PbMg4S3Se2 (C2/m, #12) was studied in PBEsol, where its volume equals 20 Å³/atom. Within AM05, Cs2NaP (P63/mmc, #194) is found to have a computed band gap of 0.5 eV.